Cu3AuF8 (P-1) / r²SCAN / bulk modulus B: 27 GPa
NbO₄Y (P2/c) / r2SCAN shifted to the HSE06 gap / absorption threshold for vertical transitions at α = 1 μm⁻¹: 5.42 eV / theoretical absorption onset relative to the band gap: 0.44 eV / absorption threshold for vertical transitions at α = 10 μm⁻¹: 5.75 eV / coefficient of direct absorption for 589 nm light: 0.00 per μm / ideal solar cell efficiency for a 0.5 μm thick absorber with direct absorption only: 0.0 %